Computed values

The C recoil in C (space group Fd-3m) (struck atom bonded to 4 C, 42.8 eV transferred, single event, 184 atoms per cell, 0 K, initial momentum along [-1 -0.32 -0.49], 54° off the direction to a bonded atom, C lying 2.9 Å downrange at a lateral offset of 0.4 Å) was studied in r2SCAN molecular dynamics, where its kinetic energy of the struck atom (at 24.88 fs) equals 1.72 eV, its kinetic energy of the struck atom (at 36.68 fs) equals 1.43 eV, its kinetic energy of the struck atom (at 53.62 fs) equals 0.18 eV, its kinetic energy of the struck atom (at 81.84 fs) equals 0.14 eV and its kinetic energy of the struck atom (at 120.42 fs) equals 0.12 eV.

Within r2SCAN molecular dynamics, the Si recoil in SiGe (space group F-43m) (PKA bonded to 4 Ge, 144-atom supercell, T = 0 K, recoil about 3° off [-1-1-1] and 68° from the direction to a bonded neighbor, impact parameter 2.1 Å with the Ge atom 4.1 Å ahead, single trajectory at a PKA energy of 9.95 eV) is found to have a kinetic energy of the struck atom (at 38.26 fs) of 3.35 eV, a kinetic energy of the struck atom (at 55.08 fs) of 1.32 eV, a kinetic energy of the struck atom (at 82.45 fs) of 0.49 eV, a kinetic energy of the struck atom (at 127.17 fs) of 0.52 eV, a kinetic energy of the struck atom (at 186.79 fs) of 0.02 eV and a kinetic energy of the struck atom (at 276.22 fs) of 0.01 eV.

Within r2SCAN molecular dynamics, the Si recoil in SiC (space group P63mc) (4H structure, 0 K, supercell of 192 atoms, struck atom 4-fold coordinated by C on one of the symmetry-distinct sites, initial kinetic energy 24.8 eV, directed ≈3° from [10-10] and 17° from the line to a bonded atom, aimed 0.5 Å wide of the C atom 1.8 Å down the path, one simulation) is found to have a kinetic energy of the struck atom (at 36.67 fs) of 0.12 eV, a kinetic energy of the struck atom (at 56.3 fs) of 0.45 eV, a kinetic energy of the struck atom (at 81.55 fs) of 2.74 eV, a kinetic energy of the struck atom (at 124.29 fs) of 0.64 eV, a kinetic energy of the struck atom (at 183.89 fs) of 0.34 eV and a kinetic energy of the struck atom (at 275.17 fs) of 0.05 eV.

The As recoil in GaAs (space group F-43m) (24.8 eV PKA bonded to 4 Ga, 144-atom supercell, 0 K, recoil along [-0.08 -1 -0.75], 33° from the direction to a bonded neighbor, impact parameter 0.6 Å relative to the As atom 4.0 Å ahead, single trajectory) was studied in r2SCAN molecular dynamics, where its kinetic energy of the struck atom (at 5.55 fs) equals 23.56 eV, its kinetic energy of the struck atom (at 8.46 fs) equals 21.77 eV, its kinetic energy of the struck atom (at 13.12 fs) equals 17.59 eV, its kinetic energy of the struck atom (at 18.35 fs) equals 14.08 eV, its kinetic energy of the struck atom (at 27.89 fs) equals 12.76 eV and its kinetic energy of the struck atom (at 40.5 fs) equals 8.65 eV.

Within r2SCAN molecular dynamics, the N recoil in AlN (space group P63mc) (WZ, PKA coordinated by 4 Al, 192 atoms, 0 K, [0.11 0.08 -0.19 -1] recoil, 10° to a PKA→bonded neighbor vector, impact parameter b = 0.3 Å for Al 1.9 Å downrange, single run, E_PKA = 51.4 eV) is found to have a kinetic energy of the struck atom (at 2.54 fs) of 40.42 eV, a kinetic energy of the struck atom (at 3.41 fs) of 27.12 eV, a kinetic energy of the struck atom (at 5.44 fs) of 5.20 eV, a kinetic energy of the struck atom (at 8.32 fs) of 11.68 eV, a kinetic energy of the struck atom (at 12.07 fs) of 10.90 eV and a kinetic energy of the struck atom (at 17.76 fs) of 6.62 eV.

Within r2SCAN molecular dynamics, the O recoil in HfO2 (monoclinic baddeleyite structure, axes a < b < c, β = 99°, bonded to 4 Hf, 192-atom cell at 0 K, kicked along [0.99 -1 -0.94], 71° from pointing at a bonded neighbour, on a line that passes 0.1 Å from the O atom 3.6 Å ahead, one trajectory after a recoil of 14.3 eV) (remark: may be off, as a trajectory didn't conserve energy well) is found to have a kinetic energy of the struck atom (at 2.58 fs) of 13.76 eV, a kinetic energy of the struck atom (at 4.34 fs) of 13.00 eV, a kinetic energy of the struck atom (at 6.15 fs) of 12.08 eV, a kinetic energy of the struck atom (at 9.01 fs) of 10.38 eV, a kinetic energy of the struck atom (at 13.26 fs) of 7.53 eV and a kinetic energy of the struck atom (at 18.42 fs) of 4.54 eV.

The N recoil in Si3N4 (β-Si3N4 structure, PKA off the threefold axes with 3 Si neighbors, 182-atom supercell, 0 K, recoil direction [0.21 -0.78 0.57 1], 27° from the direction to a bonded neighbor, impact parameter 0.8 Å with the Si atom 1.5 Å ahead, single trajectory, PKA energy 24.8 eV) was studied in r2SCAN molecular dynamics, where its kinetic energy of the struck atom (at 25.95 fs) equals 3.01 eV, its kinetic energy of the struck atom (at 39.89 fs) equals 0.73 eV, its kinetic energy of the struck atom (at 60.31 fs) equals 0.16 eV, its kinetic energy of the struck atom (at 87.08 fs) equals 0.88 eV, its kinetic energy of the struck atom (at 130.41 fs) equals 0.14 eV and its kinetic energy of the struck atom (at 194.42 fs) equals 0.14 eV.